First-principles data

| Compound | Space group | Functional | m_e* [m₀] |
|---|---|---|---|
| BaLaCuSeS2 | Cmcm, orthorhombic | r²SCAN+rVV10 | 0.70 |